r²SCAN run on F2 O4 Pb2 Se1 (space group C2/c) finished: highest polar longitudinal frequency = 900 cm-1
r²SCAN run on AgBiS2 (space group R-3m) finished: electron Frohlich coupling = 0.749, electron polaron binding = 19 meV, electron polaron mass = 0.32 m_e, hole Frohlich coupling = 0.801, hole polaron binding = 21 meV, hole polaron mass = 0.36 m_e
r2SCAN + SOC run on Ba1 O6 V2 (space group P-31m), free carriers (electrons) finished: Seebeck coefficient at 300 K (doping 1e+18 per cm³) = -690 μV/K, Seebeck coefficient at 300 K (doping 1e+19 per cm³) = -491 μV/K, Seebeck coefficient at 300 K (doping 1e+20 per cm³) = -293 μV/K, Seebeck coefficient at 300 K (doping 1e+21 per cm³) = -102 μV/K
PBEsol on HSE06 bands run on tetragonal HfO2, free carriers (electrons) finished: conductivity mass at 300 K (a) = 0.86 m_e, conductivity mass at 300 K (c) = 1.0 m_e
r²SCAN run on MgPd2Sn (space group Fm-3m) finished: highest phonon frequency = 256 cm-1, mean phonon frequency = 135 cm-1, Debye temperature of the mean phonon frequency = 260 K, widest phonon gap = 83 cm-1, zero point energy = 25.2 meV/atom, isochoric specific heat at 298 K = 0.268 J/(g K)
r²SCAN run on O4 Rh1 Sb1 (space group I41md) (remark: signs depend on the cell's orientation) finished: second-harmonic coefficient (d33) = -62.4 pm/V, second-harmonic coefficient (d31) = -32.9 pm/V
r²SCAN run on In2 Mg1 Y3 (space group Cmmm) finished: superconducting temperature at other mu star (0.10) = 0.00 K, superconducting temperature at other mu star (0.16) = 0.00 K
r²SCAN run on Hf1 Mo1 Si1 (space group Pnma) finished: rms displacement at 298 K (Hf, a) = 0.059 Å, rms displacement at 298 K (Hf, b) = 0.056 Å, rms displacement at 298 K (Hf, c) = 0.058 Å, rms displacement at 298 K (Mo, a) = 0.053 Å, rms displacement at 298 K (Mo, b) = 0.055 Å, rms displacement at 298 K (Mo, c) = 0.049 Å
r2SCAN+U run on Mg2 Mn1 O4 (space group Cmmm), 300 K finished: median free path (heat carriers) = 29 nm, median speed (heat carriers) = 4.7 km/s, median lifetime (heat carriers) = 6.5 ps
HSE06 + SOC run on Ba3 Ge1 O5 (space group I4/mcm), free carriers (electrons) finished: Seebeck coefficient at 600 K (doping 1e+18 per cm³) = -487 μV/K, Seebeck coefficient at 600 K (doping 1e+19 per cm³) = -294 μV/K, Seebeck coefficient at 600 K (doping 1e+20 per cm³) = -144 μV/K, Seebeck coefficient at 600 K (doping 1e+21 per cm³) = -99 μV/K
r²SCAN run on S1 Se7 Y4 (space group P1) finished: electronic permittivity = 14.0, ionic permittivity = 30.8, refractive index = 3.75, birefringence = 1.519, reflectance below the gap = 0.335, electronic polarisability = 53.3 Å³ per formula unit
r2SCAN+rVV10 run on Mn1 P1 S3 (space group P-31m) finished: net magnetic moment = 0.00 μB/atom
r²SCAN run on O6 Ru1 Sr2 Ti1 (space group I4/m) (remark: without LO-TO splitting) finished: highest zone-center phonon frequency = 805 cm-1
r2SCAN+rVV10 run on ε-InSe, 600 K finished: median speed (heat carriers along the best direction) = 1.3 km/s, median lifetime (heat carriers along the best direction) = 18 ps
r2SCAN+rVV10 run on Al2 Mg2 S1 Se4 (space group P-3m1), 300 K finished: cubic forces at classical thermal displacements percent of harmonic = 19, four phonon percent of heat carrying phonons scattering = 8, tunnelling percent of conductivity = 3
r2SCAN+rVV10 run on CuAu-type CuInTe2 finished: rms displacement along one axis at 0 K (Cu) = 0.053 Å, rms displacement along one axis at 0 K (In) = 0.043 Å, rms displacement along one axis at 0 K (Te) = 0.040 Å
r²SCAN run on Ba3 Ir2 O9 (space group R-3c), 300 K finished: lattice thermal conductivity (a) = 2.1 W/(m K), lattice thermal conductivity (b) = 2.1 W/(m K), lattice thermal conductivity (c) = 1.9 W/(m K)
r²SCAN run on Ga6 O14 Sr5 (space group P21/c) finished: static dielectric constant = 10.8
r2SCAN + SOC run on anti-Ruddlesden-Popper Ba4Sb2O (space group I4/mmm) (remark: The undoped crystal's own electrons and holes change the coefficient by 10 μV/K or more up to 10¹⁸ per cm³ at 900 K, and the second set's often at heavier doping and lower temperature too. Those values hang on the gap, and on giving electrons and holes the same relaxation time. r2SCAN usually makes a gap too narrow. HSE06 gives these bands a gap of 0.95 eV) finished: undoped Seebeck coefficient (600 K) = -137 μV/K, undoped Seebeck coefficient (900 K) = -142 μV/K
r2SCAN+U run on O6 Sc3 Ti1 (space group P-1) (remark: has imaginary modes; without LO-TO splitting) finished: highest zone-center phonon frequency = 692 cm-1
r2SCAN+rVV10 and r2SCAN run on ordered Ba0.5Ca0.5As (space group P-6m2) finished: elastic constant (C11) = 77.7 GPa, elastic constant (C12) = 34.0 GPa, elastic constant (C13) = 22.9 GPa, elastic constant (C33) = 82.7 GPa, elastic constant (C44) = 29.2 GPa
r²SCAN run on Ca2 Ga2 O5 (space group Ima2) (remark: signs depend on the cell's orientation) finished: second-harmonic coefficient (d31) = -1.22 pm/V, second-harmonic coefficient (d33) = 0.82 pm/V, second-harmonic coefficient (d32) = -0.61 pm/V
r²SCAN run on TiO2(B), 600 K finished: lattice thermal conductivity = 4.5 W/(m K), isotopically pure lattice thermal conductivity = 4.5 W/(m K), lattice thermal conductivity in 100 nm grains = 3.6 W/(m K), lattice thermal diffusivity = 1.4 mm²/s, isochoric heat capacity = 3.18 MJ/(m³ K), heat capacity weighted anharmonic linewidth percent of frequency = 6.7
r²SCAN run on α-GeS finished: band edge's slope at 300 K (conduction edge at a fixed lattice) = -0.17 meV/K, band edge's zero point shift (conduction edge at a fixed lattice) = -36 meV, band edge's shift at 300 K (conduction edge at a fixed lattice) = -71 meV